Computed values

compound, symmetry, system, functional, remark, formation energy [eV]
orthorhombic ordered LaPd2In0.5Al1.5, #21, "neutral Pd monovacancy (site 2 of 3), 30-atom cell, from the pure elements", r2SCAN-L, doubtful: it includes the strain energy of another functional's geometry, 1.60
monoclinic Ga5AlAs3Sb3, #8, "neutral F interstitial, 36-atom cell, from the pure elements", OFR2, doubtful: it includes the strain energy of another functional's geometry, -2.52